Crystal; System; Theory; Remark; Calculated Pb s in-gap level position (majority spin, mean) relative to the valence band maximum [eV]; Calculated bottom of the majority-spin Pb s level in the gap above the valence band edge [eV]; Calculated top of the majority-spin Pb s level in the gap above the valence band edge [eV]; Occupancy of the majority-spin in-gap Pb s level [%]; Pb site projection of the spin-majority Pb s-derived gap state [%]
beta-Ga₂O₃ (C2/m) containing 1.6×10²¹ lead atoms per cubic centimeter in place of 4.17% of its gallium atoms; uncharged dopants in a regular array, each next to 6 oxygen atoms, r2SCAN lattice as before doping, mirror-only site symmetry, SOC ignored; HSE06 on r²SCAN geometries; "not checked against measurements; another form is close in energy, and other methods may prefer it"; 2.70; 2.64; 2.78; 100; 41